Calculations on the reaction OctSH → C8H17S* + H* (by S-H scission, opening one of the surface's Si-N bonds; OctSH = 1-octanethiol) on a-Si₃N₄ with 4.3 NH₂/nm² and 4.3 NH/nm² (A = 2.33 nm² per cell) with optB88-vdW//r²SCAN+rVV10 (remark: r2SCAN+rVV10 missed its lab check on barriers; its edge-sharing tetrahedra may be unusually reactive; one patch of a glass that a learned potential made; the slab has a lower form) yield an energy barrier with respect to the adsorbed state of 1.03 eV and a saddle-point energy relative to the isolated reactants of -0.20 eV.
Calculations on the etch step (*Si)3Si• + CH3Cl(g) → (*Si)3SiCl + CH3(g) (the dangling bond taking Cl from CH3Cl) on Si(111) whose top-layer Si atoms each carry one F (surface area of 1.15 nm² per cell) with HSE06-D3(BJ)//r²SCAN+rVV10 with a ωB97M-V cluster correction (remark: r2SCAN+rVV10 missed its lab check on barriers; semilocal DFT tends to lower or remove radicals' barriers) yield a reaction barrier with respect to the adsorbed reactant of 0.53 eV, a ΔE_TS (relative to the separated reactants) of 0.22 eV, an energy barrier of the back reaction from the adsorbed products of 0.80 eV and a max_(i<j) (E_j − E_i) along the reaction path, including desorption of 0.53 eV.